First-principles data

wurtzite GaN in P63mc, Ag on Ga's site, net spin 2 μB at charge 0 and 1 μB at charge -1 by HSE (remark: such values missed their lab check) -> full width at half maximum of the emission band at 0 K for electron capture at charge 0 0.36 eV, emission bandwidth at 0 K for hole capture by a center of charge -1 0.34 eV
beta-Si3N4 in P63/m, interstitial C, net spin 1 μB at charge -3 and 0 μB at charge -4, in a metastable form at charge -3 by DD-r2SCAN (remark: one charge is never the lowest (negative U); the same atoms are lower as another defect; an unsure charge correction; such values missed their lab check) -> emission bandwidth at 0 K for hole capture by a center of charge -4 0.70 eV